Relaxed structures from a DFT study of these cases:
- an As vacancy with added 2 F near the interface of Al2O3 on Ga-terminated GaAs(001)
- an As vacancy near the interface of Al2O3 on Ga-terminated GaAs(001)

They can include metastable forms and reference structures, such as a clean host or a free molecule. Learned potentials proposed many of the starting structures, and made any amorphous part.

A periodic cell (Al56As47F2Ga56H2O95, charge +1), relaxed in r2SCAN:
258
Lattice="11.3358 0 0 0 11.3358 0 -0.0466 0.1965 31.2178" pbc="T T T"
Ga 8.66 8.696 0.164
Ga 2.575 8.819 0.242
Ga 8.16 2.743 0.263
O 1.729 4.094 0.267
Ga 5.787 5.502 0.321
Ga 0.125 11.253 0.307
Ga 5.269 0.473 0.5
Ga 2.86 2.905 0.991
As 9.808 4.295 1.379
As 1.253 7.154 1.472
As 7.054 7.269 1.477
As 4.096 10.06 1.706
As 9.887 10.063 1.734
As 1.326 1.335 1.906
As 6.961 1.466 1.879
As 4.364 4.449 1.954
Ga 8.45 5.746 2.9
Ga 11.213 2.97 2.973
Ga 2.686 5.848 3.024
Ga 11.288 8.539 3.039
Ga 5.602 8.609 2.988
Ga 8.443 0.047 3.186
Ga 5.696 2.975 3.322
Ga 2.773 11.351 3.286
As 1.317 4.355 4.432
As 9.837 7.132 4.429
As 4.154 7.236 4.447
As 9.837 1.569 4.49
As 6.986 9.964 4.516
As 4.191 1.517 4.596
As 7.128 4.444 4.556
As 1.31 9.93 4.571
Ga 11.245 0.107 5.886
Ga 2.724 2.956 5.909
Ga 8.467 2.961 5.948
Ga 5.581 5.815 5.867
Ga 11.258 5.756 5.875
Ga 8.43 8.543 5.881
Ga 5.611 0.084 5.956
Ga 2.775 8.584 5.951
As 1.319 1.514 7.324
As 7.027 1.535 7.334
As 4.174 4.382 7.289
As 1.34 7.162 7.325
As 6.994 7.184 7.335
As 9.834 10.006 7.289
As 9.873 4.359 7.353
As 4.172 10.02 7.359
Ga 2.737 0.102 8.741
Ga 8.447 0.1 8.71
Ga 5.578 2.957 8.707
Ga 2.768 5.77 8.729
Ga 8.419 5.759 8.729
Ga 11.261 8.608 8.713
Ga 11.259 2.927 8.754
Ga 5.592 8.608 8.752
As 4.153 1.547 10.122
As 1.351 4.352 10.131
As 9.848 7.18 10.127
As 7.032 10.039 10.127
As 9.838 1.5 10.171
As 6.997 4.352 10.157
As 4.156 7.205 10.165
As 1.32 10.018 10.176
Ga 5.596 0.131 11.48
Ga 2.729 2.94 11.547
Ga 11.285 5.773 11.53
Ga 8.444 8.609 11.514
Ga 11.258 0.11 11.606
Ga 8.405 2.916 11.564
Ga 5.585 5.793 11.551
Ga 2.719 8.589 11.605
As 9.881 4.328 12.919
As 4.121 4.391 12.925
As 7.033 7.229 12.945
As 4.195 10.085 12.908
As 1.343 1.545 13.019
As 6.928 1.525 12.986
As 1.298 7.153 13.039
As 9.857 9.955 12.999
Ga 5.505 3.019 14.339
Ga 8.498 5.786 14.254
Ga 5.548 8.629 14.292
Ga 8.323 11.326 14.266
Ga 2.816 0.122 14.364
Ga 11.217 2.94 14.431
Ga 2.795 5.78 14.436
Ga 11.285 8.609 14.5
F 6.925 10.059 14.921
As 6.992 4.473 15.574
As 9.752 1.389 15.78
As 9.806 7.103 15.848
As 4.095 7.327 15.834
As 1.554 9.984 15.781
As 4.021 1.722 15.853
As 1.328 4.333 15.934
Ga 8.236 2.927 16.875
Ga 0.152 0.157 16.992
Ga 5.636 5.895 17.017
Ga 5.587 0.762 17.324
Ga 0.155 6.005 17.338
Ga 8.311 7.984 17.543
Ga 2.27 2.759 17.64
F 7.921 9.738 17.6
Ga 2.671 8.624 17.691
O 6.97 1.84 17.887
O 0.963 7.679 17.91
H 4.961 4.86 17.974
O 6.681 7.191 17.958
O 1.229 1.241 18.18
O 11.184 10.363 18.448
O 8.731 3.681 18.451
O 4.311 8.406 18.667
O 4.788 11.298 18.724
O 11.276 5.076 18.92
Al 11.178 8.664 18.886
O 2.835 3.872 19.019
O 9.581 7.814 18.972
O 2.335 10.003 19.213
Al 7.548 2.441 19.53
Al 5.827 7.636 19.549
Al 1.105 11.291 19.572
Al 10.037 3.893 19.693
Al 4.006 9.731 19.85
O 6.384 3.788 20.069
Al 4.386 4.038 20.124
Al 5.22 0.783 20.203
Al 1.383 4.765 20.153
O 4.927 6.057 20.233
O 6.936 0.766 20.328
O 1.888 6.602 20.308
O 9.126 2.341 20.35
O 0.343 3.174 20.354
O 7.339 6.924 20.413
O 6.05 9.317 20.454
Al 8.909 7.632 20.642
O 0.067 8.637 20.657
O 4.364 2.238 20.75
Al 7.221 5.211 20.815
O 10.893 11.295 20.768
O 9.049 4.95 20.861
O 1.859 0.893 20.996
Al 3.475 6.689 21.067
O 8.759 9.337 21.102
O 3.828 8.441 21.199
Al 7.356 10.476 21.195
O 4.259 11.013 21.218
O 3.082 4.654 21.293
Al 9.739 1.135 21.366
Al 0.596 7.081 21.458
Al 10.412 9.815 21.612
Al 0.898 2.211 21.676
O 0.317 5.289 21.668
Al 3.363 1.205 21.874
O 9.924 7.133 22.089
O 8.587 0.214 22.225
Al 5.035 9.263 22.286
Al 10.004 5.251 22.419
O 6.765 5.197 22.531
O 10.777 1.843 22.631
O 2.186 2.719 22.82
O 6.487 10.322 22.84
O 3.558 6.541 22.937
O 6.055 7.859 23.048
Al 2.994 4.479 23.056
O 1.072 7.664 23.069
O 6.685 2.097 23.261
O 9.033 3.843 23.311
Al 5.402 6.173 23.348
O 10.768 9.691 23.342
O 3.999 0.838 23.489
Al 7.241 3.783 23.514
O 4.644 4.358 23.634
O 3.748 9.39 23.641
Al 7.671 0.325 23.759
Al 2.667 7.907 23.837
Al 10.667 7.605 23.864
Al 9.852 2.449 24.018
O 10.65 5.806 24.049
Al 7.16 8.837 24.11
O 1.505 0.679 24.292
Al 5.355 1.608 24.292
Al 0.393 10.66 24.495
Al 3.095 10.881 24.492
Al 1.551 2.557 24.633
O 2.036 4.425 24.571
O 8.262 10.173 24.572
O 8.787 7.793 24.697
O 8.769 1.38 24.841
O 11.169 3.069 24.976
O 1.774 9.679 25.045
O 5.308 6.273 25.098
O 6.435 0.479 25.216
O 6.834 4.205 25.16
Al 5.024 4.44 25.43
Al 10.881 4.787 25.424
O 4.704 2.635 25.538
O 2.337 7.17 25.505
Al 9.492 9.377 25.525
O 11.028 8.164 25.597
O 6.126 8.944 25.636
O 10.615 10.775 25.842
Al 2.253 5.445 26.039
O 3.999 11.384 25.969
O 9.399 5.119 26.345
Al 1.343 8.452 26.264
Al 7.802 1.14 26.427
O 2.044 2.297 26.391
Al 5.861 7.325 26.362
Al 5.661 10.511 26.392
Al 8.968 7.087 26.519
Al 3.721 1.724 26.625
Al 7.616 4.559 26.721
O 3.761 4.844 26.66
O 0.636 5.216 26.758
O 7.347 6.493 26.833
O 7.934 2.772 27.043
O 8.874 8.9 27.109
O 4.613 7.221 27.594
Al 10.55 11.087 27.57
O 6.692 11.485 27.622
O 9.086 0.682 27.813
Al 0.874 2.295 27.789
O 6.054 4.514 27.796
O 2.1 9.006 27.781
O 4.844 9.823 27.871
O 0.715 0.55 28.032
O 10.682 3.154 28.002
O 9.955 6.908 28.008
Al 10.405 5.164 28.115
O 4.363 1.673 28.241
Al 4.51 5.526 28.269
Al 9.022 2.642 28.437
Al 3.757 8.523 28.414
O 11.016 9.691 28.516
O 8.632 4.504 28.756
Al 9.662 8.542 28.774
Al 4.833 11.303 28.79
Al 1.432 10.348 28.928
O 1.867 2.834 29.139
O 3.036 5.379 29.129
Al 7.696 11.45 29.229
Al 6.954 4.851 29.29
O 3.03 11.284 29.31
Al 3.143 1.714 29.551
O 0.102 5.339 29.595
O 5.689 6.03 29.727
O 8.429 9.837 29.717
Al 1.716 4.573 29.807
O 8.287 1.842 29.886
O 3.533 8.467 30.094
O 6.016 11.443 30.099
H 10.772 0.952 30.387
O 9.784 7.722 30.479
O 1.173 10.137 30.711
O 6.897 4.219 30.927
O 3.944 1.973 31.073
Ga 10.857 6.259 31.143

A periodic cell (Al56As47F2Ga56H2O95, net moment 1 μB), relaxed in r2SCAN:
258
Lattice="11.3358 0 0 0 11.3358 0 -0.0466 0.1965 31.2178" pbc="T T T"
O 1.726 4.091 0.25
Ga 8.655 8.695 0.158
Ga 2.572 8.821 0.235
Ga 8.156 2.74 0.263
Ga 5.782 5.503 0.321
Ga 0.121 11.254 0.307
Ga 5.261 0.471 0.489
Ga 2.853 2.904 0.982
As 9.8 4.296 1.381
As 1.246 7.159 1.472
As 7.044 7.27 1.48
As 4.086 10.063 1.705
As 9.875 10.066 1.733
As 1.317 1.339 1.907
As 6.948 1.467 1.877
As 4.351 4.45 1.952
Ga 8.438 5.746 2.91
Ga 11.2 2.97 2.985
Ga 2.672 5.848 3.034
Ga 11.273 8.541 3.045
Ga 5.587 8.608 2.997
Ga 8.426 0.048 3.195
Ga 5.679 2.973 3.328
Ga 2.759 11.352 3.291
As 1.299 4.359 4.443
As 9.82 7.135 4.438
As 9.819 1.573 4.501
As 4.134 7.237 4.459
As 6.964 9.966 4.523
As 4.171 1.518 4.605
As 7.108 4.445 4.564
As 1.291 9.934 4.578
Ga 11.224 0.108 5.906
Ga 2.702 2.957 5.928
Ga 5.559 5.812 5.888
Ga 11.236 5.758 5.896
Ga 8.407 8.547 5.897
Ga 5.582 0.08 5.976
Ga 8.445 2.963 5.969
Ga 2.748 8.585 5.972
As 1.295 1.518 7.344
As 7.003 1.528 7.345
As 4.148 4.38 7.31
As 1.307 7.17 7.349
As 6.965 7.192 7.347
As 9.807 10.01 7.305
As 9.845 4.37 7.375
As 4.135 10.024 7.384
Ga 8.416 0.097 8.74
Ga 5.549 2.939 8.73
Ga 2.695 0.101 8.788
Ga 11.229 2.929 8.779
Ga 2.742 5.779 8.754
Ga 8.388 5.777 8.76
Ga 5.558 8.61 8.78
Ga 11.224 8.616 8.752
As 1.322 4.358 10.146
As 4.137 1.525 10.161
As 9.806 1.501 10.194
As 6.959 4.355 10.155
As 4.119 7.215 10.194
As 9.796 7.211 10.173
As 1.266 10.024 10.227
As 6.999 10.037 10.155
Ga 11.251 5.791 11.544
Ga 5.561 0.086 11.554
Ga 2.7 2.933 11.559
Ga 8.366 2.934 11.566
Ga 5.557 5.795 11.572
Ga 8.364 8.615 11.601
Ga 11.188 0.106 11.676
Ga 2.707 8.619 11.66
As 9.852 4.338 12.921
As 4.075 4.396 12.932
As 1.325 1.542 13.033
As 6.89 1.565 12.994
As 6.935 7.231 13.001
As 4.207 10.03 13.015
As 1.256 7.169 13.053
As 9.73 10.004 13.117
Ga 8.449 5.798 14.241
Ga 2.834 0.154 14.395
Ga 8.368 0.267 14.415
Ga 5.424 3.011 14.371
Ga 11.243 2.995 14.424
Ga 2.704 5.73 14.448
Ga 11.242 8.633 14.521
Ga 5.534 8.599 14.574
As 6.966 4.452 15.559
As 9.868 1.526 15.843
As 1.564 9.968 15.768
F 6.994 11.168 15.816
As 4.05 1.685 15.938
As 9.786 7.082 15.85
As 3.984 7.169 15.894
As 1.306 4.313 15.951
Ga 8.241 2.971 16.898
Ga 0.202 0.149 16.995
Ga 5.825 0.592 17.147
Ga 5.604 5.797 17.053
Ga 0.147 5.987 17.335
Ga 2.329 2.73 17.606
Ga 8.302 7.902 17.568
Ga 2.689 8.546 17.658
F 7.877 9.623 17.837
O 7.008 1.851 17.885
O 0.956 7.656 17.905
H 5.022 4.707 18.041
O 6.681 7.08 17.967
O 1.268 1.224 18.189
O 8.731 3.735 18.472
O 11.203 10.351 18.45
O 4.346 8.351 18.645
O 4.933 11.189 18.583
O 11.29 5.065 18.927
Al 11.185 8.647 18.876
O 2.82 3.884 18.99
O 9.611 7.762 18.984
O 2.379 9.988 19.175
Al 7.571 2.442 19.518
Al 5.852 7.599 19.536
Al 1.146 11.267 19.556
Al 10.061 3.886 19.694
Al 4.06 9.706 19.778
Al 5.264 0.762 20.025
O 6.423 3.78 20.093
Al 4.413 4.043 20.052
Al 1.412 4.741 20.129
O 4.95 6.047 20.22
O 6.966 0.753 20.305
O 9.16 2.323 20.319
O 1.909 6.588 20.29
O 0.366 3.16 20.364
O 7.369 6.907 20.42
O 6.081 9.276 20.461
O 4.389 2.208 20.608
Al 8.931 7.627 20.646
O 0.094 8.63 20.649
Al 7.263 5.194 20.821
O 10.928 11.288 20.77
O 9.084 4.929 20.884
O 1.892 0.87 20.995
Al 3.496 6.682 21.039
O 8.785 9.334 21.102
O 4.32 11.014 21.102
O 3.843 8.436 21.167
Al 7.374 10.475 21.17
O 3.119 4.636 21.264
Al 9.766 1.127 21.351
Al 0.624 7.071 21.441
Al 10.441 9.807 21.601
Al 0.932 2.189 21.674
O 0.355 5.283 21.674
Al 3.45 1.16 21.763
O 9.95 7.129 22.09
O 8.605 0.22 22.215
Al 5.071 9.24 22.234
Al 10.041 5.245 22.42
O 6.793 5.198 22.537
O 10.797 1.831 22.628
O 2.185 2.745 22.82
O 6.507 10.313 22.825
O 3.574 6.54 22.912
Al 2.998 4.472 23.025
O 6.072 7.85 23.037
O 1.092 7.665 23.055
O 6.705 2.1 23.251
O 9.056 3.842 23.326
Al 5.415 6.166 23.326
O 10.782 9.689 23.338
O 4.023 0.833 23.414
Al 7.264 3.782 23.512
O 4.652 4.36 23.61
O 3.768 9.396 23.596
Al 7.684 0.328 23.741
Al 10.692 7.606 23.848
Al 2.692 7.909 23.807
Al 9.872 2.439 24.011
O 10.671 5.809 24.053
Al 7.167 8.846 24.089
O 1.526 0.684 24.277
Al 5.359 1.605 24.256
Al 3.11 10.888 24.436
Al 0.412 10.667 24.48
Al 1.567 2.569 24.611
O 2.056 4.437 24.564
O 8.271 10.178 24.566
O 8.8 7.796 24.691
O 8.781 1.38 24.837
O 11.184 3.068 24.975
O 1.797 9.682 25.014
O 5.309 6.271 25.08
O 6.441 0.485 25.199
O 6.832 4.199 25.157
Al 5.019 4.439 25.4
Al 10.889 4.784 25.422
O 4.692 2.631 25.499
O 2.361 7.177 25.487
Al 9.509 9.379 25.505
O 11.048 8.169 25.585
O 6.131 8.946 25.619
O 10.634 10.777 25.831
O 4.008 11.388 25.921
Al 2.265 5.452 26.025
Al 1.364 8.46 26.234
O 9.405 5.117 26.343
Al 5.863 7.325 26.339
Al 7.806 1.143 26.413
O 2.048 2.297 26.376
Al 5.663 10.515 26.366
Al 8.971 7.093 26.505
Al 3.721 1.719 26.596
Al 7.615 4.559 26.714
O 3.774 4.846 26.651
O 0.648 5.22 26.753
O 7.349 6.495 26.818
O 7.937 2.773 27.04
O 8.889 8.908 27.096
O 4.622 7.226 27.584
Al 10.553 11.087 27.559
O 6.69 11.487 27.608
O 9.086 0.679 27.805
Al 0.876 2.299 27.769
O 6.065 4.517 27.802
O 2.101 9.014 27.763
O 4.838 9.831 27.844
O 0.715 0.555 28.024
O 10.685 3.155 27.995
O 9.952 6.911 27.999
Al 10.405 5.168 28.107
O 4.363 1.672 28.214
Al 4.521 5.528 28.26
Al 9.025 2.644 28.433
Al 3.758 8.529 28.396
O 11.017 9.697 28.517
O 8.64 4.505 28.76
Al 9.664 8.545 28.765
Al 4.839 11.308 28.769
Al 1.434 10.352 28.919
O 1.871 2.84 29.119
O 3.047 5.381 29.122
Al 7.698 11.451 29.216
Al 6.962 4.857 29.293
O 3.034 11.289 29.293
Al 3.146 1.718 29.529
O 0.106 5.347 29.586
O 5.696 6.038 29.726
O 8.425 9.836 29.708
Al 1.72 4.578 29.792
O 8.287 1.842 29.88
O 3.524 8.478 30.076
O 6.013 11.446 30.086
H 10.768 0.951 30.384
O 9.78 7.723 30.472
O 1.176 10.146 30.705
O 6.893 4.218 30.926
O 3.939 1.975 31.057
Ga 10.855 6.258 31.14

A periodic cell (Al56As47F2Ga56H2O95, net moment 1 μB), relaxed in r2SCAN:
258
Lattice="11.3358 0 0 0 11.3358 0 -0.0466 0.1965 31.2178" pbc="T T T"
O 1.733 4.097 0.25
Ga 8.67 8.705 0.162
Ga 2.58 8.831 0.237
Ga 8.167 2.751 0.261
Ga 5.796 5.519 0.317
Ga 0.137 11.27 0.308
Ga 5.273 0.484 0.491
Ga 2.868 2.918 0.982
As 9.813 4.309 1.385
As 1.257 7.171 1.473
As 7.059 7.288 1.482
As 4.099 10.078 1.707
As 9.893 10.083 1.732
As 1.334 1.354 1.912
As 6.961 1.483 1.878
As 4.366 4.468 1.948
Ga 8.457 5.768 2.913
Ga 11.221 2.992 2.989
Ga 2.693 5.871 3.034
Ga 5.608 8.635 3.003
Ga 11.294 8.562 3.046
Ga 8.451 0.072 3.192
Ga 2.782 0.039 3.297
Ga 5.699 2.999 3.326
As 1.322 4.385 4.446
As 9.842 7.162 4.441
As 9.839 1.597 4.505
As 4.155 7.262 4.46
As 6.993 9.999 4.527
As 4.196 1.547 4.608
As 7.128 4.47 4.566
As 1.314 9.957 4.582
Ga 11.252 0.138 5.908
Ga 2.732 2.99 5.933
Ga 5.585 5.846 5.89
Ga 11.263 5.79 5.9
Ga 8.436 8.581 5.902
Ga 5.622 0.126 5.981
Ga 8.471 2.994 5.972
Ga 2.777 8.615 5.975
As 1.326 1.549 7.343
As 4.176 4.419 7.317
As 6.995 7.226 7.35
As 9.835 10.046 7.313
As 7.028 1.584 7.369
As 9.871 4.402 7.375
As 1.336 7.203 7.356
As 4.185 10.053 7.371
Ga 8.449 0.141 8.749
Ga 2.758 0.139 8.762
Ga 5.584 3.015 8.764
Ga 11.257 2.963 8.776
Ga 2.773 5.815 8.764
Ga 8.417 5.811 8.763
Ga 5.601 8.652 8.786
Ga 11.255 8.652 8.758
As 1.35 4.391 10.148
As 4.175 1.57 10.158
As 9.835 1.551 10.199
As 6.99 4.441 10.212
As 9.82 7.24 10.175
As 4.162 7.257 10.201
As 1.339 10.065 10.192
As 7.038 10.075 10.167
Ga 11.273 5.819 11.543
Ga 5.632 0.171 11.554
Ga 11.27 0.157 11.626
Ga 2.74 2.977 11.558
Ga 8.385 2.964 11.599
Ga 2.73 8.646 11.645
Ga 8.433 8.675 11.616
Ga 5.595 5.9 11.65
As 4.129 4.418 12.942
As 9.86 4.396 12.934
As 1.342 1.609 13.026
As 6.973 1.555 13.046
As 1.299 7.184 13.043
As 9.875 10.046 13.035
As 4.181 10.15 12.974
As 6.968 7.392 13.118
Ga 8.463 5.846 14.282
Ga 2.818 0.232 14.417
Ga 5.48 3.014 14.367
Ga 11.242 3.033 14.432
Ga 2.738 5.744 14.433
Ga 8.363 11.367 14.45
Ga 11.293 8.661 14.492
Ga 5.33 8.717 14.563
As 7.002 4.452 15.578
As 9.876 1.481 15.766
As 1.587 9.993 15.774
As 4.091 1.705 15.946
As 9.814 7.139 15.851
As 3.99 7.199 15.908
As 1.339 4.345 15.952
F 5.857 10.107 15.972
Ga 8.22 2.844 16.849
Ga 0.19 0.166 16.987
Ga 5.647 5.836 17.03
Ga 5.724 0.365 17.139
Ga 0.142 5.993 17.333
Ga 2.343 2.721 17.598
Ga 8.311 7.982 17.552
Ga 2.664 8.564 17.676
O 7.001 1.669 17.812
F 7.926 9.729 17.754
O 6.684 7.165 17.941
O 0.947 7.662 17.915
H 4.998 4.799 18.015
O 1.275 1.221 18.187
O 8.688 3.627 18.433
O 11.187 10.361 18.442
O 4.83 11.147 18.642
O 4.308 8.328 18.667
O 11.254 5.037 18.906
Al 11.175 8.66 18.879
O 2.82 3.864 18.995
O 9.588 7.793 18.978
O 2.336 9.962 19.202
Al 7.546 2.362 19.458
Al 5.836 7.59 19.536
Al 1.123 11.265 19.555
Al 10.019 3.837 19.663
Al 4.019 9.688 19.799
O 6.389 3.731 20.037
Al 5.221 0.733 20.06
Al 4.389 4.004 20.071
Al 1.378 4.722 20.12
O 4.944 6.024 20.228
O 6.928 0.715 20.296
O 9.123 2.279 20.307
O 0.336 3.136 20.349
O 1.888 6.562 20.286
O 7.354 6.87 20.393
O 6.063 9.254 20.464
O 4.36 2.182 20.646
Al 8.906 7.608 20.636
O 0.073 8.613 20.653
Al 7.229 5.152 20.785
O 10.905 11.265 20.773
O 9.055 4.889 20.854
O 1.866 0.856 20.999
Al 3.479 6.655 21.034
O 8.76 9.309 21.113
O 4.288 10.982 21.149
O 3.817 8.411 21.183
Al 7.351 10.451 21.177
O 3.101 4.617 21.268
Al 9.743 1.104 21.35
Al 0.603 7.049 21.437
Al 10.419 9.785 21.605
Al 0.907 2.18 21.67
O 0.33 5.259 21.66
Al 3.411 1.143 21.797
O 9.925 7.099 22.075
O 8.579 0.2 22.212
Al 5.042 9.228 22.243
Al 10.013 5.219 22.398
O 6.765 5.162 22.507
O 10.775 1.816 22.623
O 2.167 2.722 22.818
O 6.486 10.293 22.832
O 3.556 6.512 22.913
Al 2.986 4.457 23.028
O 6.056 7.831 23.033
O 1.071 7.64 23.053
O 6.686 2.076 23.25
O 9.035 3.822 23.311
Al 5.402 6.145 23.316
O 10.763 9.668 23.341
O 4.001 0.817 23.441
Al 7.244 3.76 23.5
O 4.638 4.335 23.612
O 3.748 9.373 23.611
Al 7.667 0.313 23.743
Al 10.67 7.58 23.848
Al 2.674 7.883 23.803
Al 9.855 2.427 24.007
O 10.65 5.783 24.038
Al 7.15 8.833 24.083
O 1.507 0.667 24.281
Al 5.345 1.589 24.264
Al 0.395 10.65 24.48
Al 3.093 10.866 24.455
Al 1.551 2.55 24.612
O 2.041 4.419 24.563
O 8.257 10.162 24.564
O 8.791 7.781 24.685
O 8.766 1.366 24.835
O 11.168 3.053 24.971
O 1.776 9.669 25.025
O 6.826 4.185 25.147
O 5.302 6.253 25.072
O 6.429 0.469 25.203
Al 5.012 4.423 25.4
Al 10.881 4.771 25.415
O 4.691 2.617 25.51
O 2.347 7.16 25.485
Al 9.495 9.364 25.501
O 11.033 8.144 25.587
O 6.12 8.932 25.617
O 10.618 10.762 25.829
O 3.995 11.371 25.937
Al 2.256 5.436 26.023
Al 1.35 8.442 26.24
O 9.399 5.108 26.339
Al 5.855 7.31 26.331
Al 7.798 1.133 26.414
O 2.04 2.285 26.376
Al 5.657 10.501 26.371
Al 8.967 7.08 26.504
Al 3.713 1.707 26.602
O 3.767 4.833 26.649
Al 7.609 4.55 26.704
O 0.638 5.208 26.748
O 7.343 6.483 26.809
O 7.933 2.765 27.036
O 8.879 8.895 27.094
O 4.615 7.216 27.578
Al 10.546 11.076 27.557
O 6.686 11.479 27.611
O 9.082 0.673 27.806
Al 0.872 2.289 27.773
O 6.062 4.509 27.799
O 2.097 9 27.764
O 4.84 9.82 27.854
O 0.709 0.544 28.021
O 10.682 3.147 27.994
O 9.944 6.901 28.002
Al 10.402 5.159 28.107
O 4.362 1.667 28.217
Al 4.518 5.52 28.256
Al 9.022 2.639 28.43
Al 3.756 8.519 28.398
O 11.015 9.686 28.512
O 8.64 4.498 28.757
Al 9.66 8.537 28.763
Al 4.84 11.301 28.773
Al 1.432 10.345 28.917
O 1.869 2.833 29.121
O 3.045 5.376 29.118
Al 7.698 11.449 29.218
Al 6.963 4.857 29.287
O 3.032 11.285 29.294
Al 3.147 1.714 29.533
O 0.105 5.343 29.584
O 5.698 6.039 29.719
O 8.428 9.836 29.708
Al 1.719 4.573 29.79
O 8.289 1.842 29.881
O 3.527 8.475 30.079
O 6.016 11.447 30.089
H 10.789 0.972 30.386
O 9.787 7.725 30.473
O 1.178 10.149 30.704
O 6.906 4.231 30.926
O 3.946 1.982 31.056
Ga 10.865 6.262 31.139
